DFT results

When MgLa2SiSe6 [R-3] is calculated with HSE06, the enthalpy of formation is -1.4 eV/atom. We ran GGA-PBEsol on AlIn2As3 [Cmcm] and found that its enthalpy of formation is -0.1 eV/atom.